First-principles data

Compound, Symmetry, Case, Functional, Isomer shift at Sn nuclei (CaSnO₃ or SnO₂ standard) [mm/s], Mössbauer quadrupole splitting of tin [mm/s], EFG tensor eigenvalue Vzz for Sn [×10²¹ V/m²], Asymmetry parameter of the electric field gradient at Sn
NpSn₂F₈, C2/m, Sn-119 Moessbauer spectrometry, r2SCAN+rVV10, 4.30, 1.49, -17.6, 0.38
Pd₆AlSn, P4/mmm, Sn-119 Moessbauer spectrometry, DFT (r2SCAN), 1.73, -0.14, 1.68, 0.00